{"formula": "bare W(110) slab", "case": "Mo(C6H6)2 adsorbed on a full inhibitor layer of (dimethylamino)trimethylsilane (bound by SiMe3(NMe2) → SiC5H14N* + ½ H2; 2.0 per nm²), less one molecule per cell,, 1.48 nm² cell, gas at 10 Pa", "xc": "transition-state theory on r²SCAN+rVV10", "remark": "not checked against measurements; a structure isn't fully relaxed; with estimated vibrations", "log10 of the fractional coverage of physisorbed or chemisorbed intact molecules in equilibrium with the gas at 250 °C, not counting reactions": 0.0}
{"formula": "bare Ru(0001) slab", "case": "(cyclopentadienyl)tris(dimethylamido)hafnium adsorbed on a full inhibitor layer of pyridine (bound by pyridine → pyridine*; 2.5 per nm²), less one molecule per cell,, 1.57 nm² cell, gas at 10 Pa", "xc": "transition-state theory on r²SCAN+rVV10", "remark": "not checked against measurements; with estimated vibrations", "log10 of the fractional coverage of physisorbed or chemisorbed intact molecules in equilibrium with the gas at 250 °C, not counting reactions": -0.2}
{"formula": "amorphous Al2O3 with 7.2 OH per nm²", "case": "(tert-butyl)phosphine adsorbed, 1.11 nm² cell, gas at 10 Pa", "xc": "transition-state theory on rev-vdW-DF2//r²SCAN+rVV10", "remark": "not checked against measurements; one patch of a glass that a learned potential made; the slab has a lower form", "log10 of the fractional coverage of physisorbed or chemisorbed intact molecules in equilibrium with the gas at 250 °C, not counting reactions": -5.7}
{"formula": "amorphous Si3N4 film surface with NH2 and NH site densities of 4.3 and 4.3 nm⁻², respectively", "case": "tricarbonyl(2,3-dimethylbutadiene)ruthenium adsorbed on a full inhibitor layer of butanal (bound by butanal → C4H8O*; 0.9 per nm²), 1.16 nm² cell, gas at 10 Pa", "xc": "transition-state theory on HSE06-D3(BJ)//r²SCAN+rVV10", "remark": "not checked against measurements; one patch of a glass that a learned potential made; the slab has a lower form; with estimated vibrations", "log10 of the fractional coverage of physisorbed or chemisorbed intact molecules in equilibrium with the gas at 250 °C, not counting reactions": -7.0}
{"formula": "TiN(111) capped by 1 ML O in the next-layer N positions, with one in three O bearing H", "case": "(dimethylamino)trimethylsilane adsorbed, 0.93 nm² cell, gas at 10 Pa", "xc": "transition-state theory on rev-vdW-DF2//r²SCAN+rVV10", "remark": "not checked against measurements", "log10 of the fractional coverage of physisorbed or chemisorbed intact molecules in equilibrium with the gas at 250 °C, not counting reactions": -3.8}
{"formula": "bare Cu(111) slab", "case": "tricarbonyl(trimethylenemethane)ruthenium adsorbed on a full inhibitor layer of ethanethiol (bound by EtSH → C2H5S* + ½ H2; 6.1 per nm²), less one molecule per cell,, 1.48 nm² cell, gas at 10 Pa", "xc": "transition-state theory on optB88-vdW//r²SCAN+rVV10", "remark": "not checked against measurements; with estimated vibrations", "log10 of the fractional coverage of physisorbed or chemisorbed intact molecules in equilibrium with the gas at 250 °C, not counting reactions": -7.8}
{"formula": "a-SiO2 with a surface OH coverage of 4.1 per nm²", "case": "H2 adsorbed on a full inhibitor layer of 2,2,6,6-tetramethyl-3,5-heptanedione (enol) (bound by Hthd + OH* → C11H19O2* + H2O; 1.4 per nm²), 1.45 nm² cell, gas at 10 Pa", "xc": "transition-state theory on rev-vdW-DF2//r²SCAN+rVV10", "remark": "r2SCAN+rVV10 missed its lab check on layers' densities and losses; one patch of a glass that a learned potential made; the reference surface relaxed to a lower form; the slab has a lower form", "log10 of the fractional coverage of physisorbed or chemisorbed intact molecules in equilibrium with the gas at 250 °C, not counting reactions": -8.7}
{"formula": "bare Mo(110) slab", "case": "MoCl5 adsorbed on a full inhibitor layer of methanesulfonic acid (bound by MeSO3H → CH3SO3* + ½ H2; 5.9 per nm²), 1.54 nm² cell, gas at 10 Pa", "xc": "transition-state theory on rev-vdW-DF2//r²SCAN+rVV10", "remark": "not checked against measurements; each molecule is taken to wait as the bound ion; the adsorbed precursor is ionized, so this holds only at about one per cell; with estimated vibrations", "log10 of the fractional coverage of physisorbed or chemisorbed intact molecules in equilibrium with the gas at 400 °C, not counting reactions": -5.0}
{"formula": "a-HfO2 with a surface OH coverage of 6.7 per nm²", "case": "H2 adsorbed on a full inhibitor layer of acetylacetone (enol) (bound by Hacac + OH* → C5H7O2* + H2O; 3.3 per nm²), 1.19 nm² cell, gas at 10 Pa", "xc": "transition-state theory on rev-vdW-DF2//r²SCAN+rVV10", "remark": "r2SCAN+rVV10 missed its lab check on layers' densities and losses; one patch of a glass that a learned potential made", "log10 of the fractional coverage of physisorbed or chemisorbed intact molecules in equilibrium with the gas at 250 °C, not counting reactions": -8.3}